DFT results

Q: What does r2SCAN give for AlGe₂ [I4₁/amd, No. 141]?
A: The net spin moment is 0.00 Bohr magnetons per atom.

Task: estimate the HSE06 result for La₇Ti₈Sb₈AsO₄₈ [P1, No. 1].
Answer: net spin moment 0.00 Bohr magnetons per atom

Q: What does r²SCAN+U give for LiCa₆Co(SeO₃)₈ [I4̄, No. 82] (remark: the magnetic order is undecided)?
A: The net spin moment is 0.10 Bohr magnetons per atom.

Q: What does r2SCAN give for Pd₃Cu₂Au₁₀ [Cm, No. 8]?
A: The net spin moment is 0.00 Bohr magnetons per atom.